Simulation summary

Formula  Space group  Functional  Calculated widest gap near the Fermi level [eV]  Calculated gap between filled and empty levels [eV]
BaTa$_6$O$_{16}$ (barium tantalum oxide)  Amm2  SOGGA11-X  5.869  5.869